## a-GaZnO (Ga:Zn = 5:1), Ga atom (neighbours O at 1.81, 1.84 and 1.85 Å; H at 1.59 Å; nearest metal Ga at 3.06 Å; 1.59 Å from the defect) at an O vacancy holding one H (charge 0; as H on metal; the missing O was bonded to 3 Ga and 1 Zn; nearest metals Ga at 1.6 Å, Ga at 1.9 Å, Ga at 2.3 Å, Zn at 2.7 Å and Ga at 3.4 Å)
HSE06 on r2SCAN geometries results
remark: a learned potential made the glass; this form is never the stable one in HSE06
s-orbital spin population in the atom's PAW sphere: 0.025 electrons
p spin population ρ_p inside the atom's PAW sphere: 0.032 electrons
d component of the site-projected spin magnetisation (PAW sphere): 0.005 electrons

## wurtzite GaN [P63mc], Ge on Ga's site next to a vacancy of Ga, charge -1, spin 1/2, about Cs symmetry, nucleus: Ge with 4 N at 1.79 to 1.91 Å, part of the defect, 5.12 Å from the atom with the most spin
DD-PBE0 on HSE06 geometries results
remark: the isotropic part lacks core polarization
isotropic hyperfine coupling A_iso of the ⁷³Ge nucleus: 0.14 MHz
⁷³Ge anisotropic hf coupling A_aniso (A∥ = A_iso + 2A_aniso): -0.03 MHz

## amorphous In-Zn oxide (In:Zn = 1:3), Zn atom (neighbours O at 1.91, 1.94, 2.05 and 2.07 Å; nearest metal Zn at 2.86 Å; 2.52 Å from the defect) at interstitial H (charge +1; as a hydroxyl; nearest metals Zn at 2.5 Å, Zn at 2.5 Å, Zn at 2.5 Å, Zn at 2.6 Å and Zn at 2.7 Å)
DFT-r2SCAN results
remark: such values missed their lab check; a learned potential made the glass
electric quadrupole interaction constant C_Q(⁶⁷Zn): 24.4 MHz
asymmetry parameter η of the electric field gradient tensor: 0.54

## a-InZnO (In:Zn = 1:1), In atom (bonded to 5 O; 2.51 Å from the defect) at an O vacancy holding one H (charge +1; as H on metal; the missing O was bonded to 3 In and 1 Zn; nearest metals In at 2.0 Å, In at 2.3 Å, In at 2.5 Å, Zn at 2.6 Å and Zn at 2.6 Å)
DFT-r2SCAN results
remark: not checked against measurements; a learned potential made the glass; without the cell's charged background, about 0.2 eV higher per unit of positive charge; with the core hole its sign may differ
initial-state In 1s core-level binding energy shift relative to the In average in the defect-free film: 0.34 eV
initial-state In 1s core-level binding energy shift relative to the same atom in the defect-free structure: 0.14 eV